TiSiC2 (space group P3m1) / HSEsol / theoretical energy band gap: 1.43 eV
tetragonal GeO5W (space group I4mm) / HSE06@PBE / theoretical energy band gap: 3.71 eV
hexagonal AuMgP (space group P-62m), lattice parameters set to MgAgP values / DFT-PBEsol / theoretical energy band gap: 0.00 eV
trigonal CS8Si2Sn (space group P3m1) / DFT-PBEsol / theoretical energy band gap: 0.00 eV
trigonal As2O6Pb (space group P-31m), lattice parameters set to HgAs2O6 values / vdW-DF / theoretical energy band gap: 1.41 eV
WNbMo2 (space group P2/m) / TPSS / theoretical energy band gap: 0.00 eV
hexagonal AlO3Y (space group P6_3/mmc), -2.4% strain along [1-100], no Poisson relaxation / DFT-PBEsol / theoretical energy band gap: 3.77 eV
monoclinic GeSe4Sn (space group C2/m), C2/m-ordered / PBE+D3(BJ) / theoretical energy band gap: 0.00 eV